Calculated properties

According to r²SCAN, GaNiLu (Pnma) has a CIE 1976 lightness of 79, a CIELAB red-green coordinate a* of 1, a CIE b* of 8 and a CIELAB chroma C* of 8.